Calculated properties

We ran r2SCAN0+SOC on Ba2 Ga1 O6 Ta1 in Fm-3m, No. 225 and found that its calculated band gap is 6.52 eV.